| formula | symmetry | case | functional | result |
|---|---|---|---|---|
| PbSn₂Te₃ | No. 36 | temperature: 600, bands: hse06, carriers: holes, doping: 19 | strained cells' levels (r2SCAN, without spin-orbit coupling) | holes' deformation potential 4.0 eV |
| (0001) Ag₂CaS₂ surface | No. 164 | - | r2SCAN meta-GGA | surface energy 0.47 J/m2 |